We ran PET-OMat-S+D3(BJ) (machine-learned potential) on In3Al2P4Sb in Cm and found that its lowest optical phonon at the zone centre (negative if imaginary) is 38.23 cm⁻¹.
When Sc3In2AlN6 in C2/m, No. 12 is calculated with GGA-PBE, the lowest optical phonon at the zone centre (negative if imaginary) is 111.1 cm⁻¹, the mean electronic relative permittivity is 8.647 and the long-wavelength refractive index (mean over directions) is 2.941.
When GeBiSbSe4 in R3m, No. 160 is calculated with DFT-LDA, the lowest optical phonon at the zone centre (negative if imaginary) is 43.00 cm⁻¹.
When NbV2Si6 in C222, No. 21 is calculated with PET-OMAD-S (machine-learned potential), the lowest optical phonon at the zone centre (negative if imaginary) is 157.1 cm⁻¹.
When CuInSSe in Cc is calculated with PET-OMat-S (machine-learned potential), the lowest optical phonon at the zone centre (negative if imaginary) is 59.71 cm⁻¹.
We ran SevenNet-0 (machine-learned potential) on Mn2CoAu in P4/mmm, No. 123 (remark: not the ground state; doubtful: it relaxed to a cell whose proportions differ from the given one's by over 8%) and found that its lowest optical phonon at the zone centre (negative if imaginary) is 88.00 cm⁻¹.
We ran GGA-PBEsol on ordered Hf0.5Ti0.5GeSi in F222, No. 22 and found that its lowest optical phonon at the zone centre (negative if imaginary) is 103.8 cm⁻¹.
When YTaC2 in R-3m, No. 166 is calculated with PET-OMAD-S (machine-learned potential), the lowest optical phonon at the zone centre (negative if imaginary) is 145.5 cm⁻¹.
We ran GGA-PBE on SnGeSb2Te5 in Cm, No. 8 and found that its lowest optical phonon at the zone centre (negative if imaginary) is -61.32 cm⁻¹.
When TiTaNbC3 in P3m1, No. 156 is calculated with PET-MAD-S 1.6 (machine-learned potential), the lowest optical phonon at the zone centre (negative if imaginary) is 103.4 cm⁻¹.
We ran EAM (force field) on TiMoCu2 in Pmn21, No. 31 and found that its lowest optical phonon at the zone centre (negative if imaginary) is -76.84 cm⁻¹.
When HfZrTiN3 in P3m1, No. 156 is calculated with SevenNet-0 (machine-learned potential), the lowest optical phonon at the zone centre (negative if imaginary) is 103.0 cm⁻¹.
When Hf3SSe5 in Cm, No. 8 is calculated with PET-OMAD-S+D3(BJ) (machine-learned potential), the lowest optical phonon at the zone centre (negative if imaginary) is 59.25 cm⁻¹.
When PtNiAl3 in P3m1 is calculated with r2SCAN+rVV10, the lowest optical phonon at the zone centre (negative if imaginary) is 155.3 cm⁻¹.
We ran CHGNet 0.3.0 (machine-learned potential) on RuWO5 in Amm2, No. 38 and found that its lowest optical phonon at the zone centre (negative if imaginary) is 69.28 cm⁻¹.
We ran PET-OMAD-S (machine-learned potential) on Ca2Si2As3Br3 in Cm and found that its lowest optical phonon at the zone centre (negative if imaginary) is -35.12 cm⁻¹.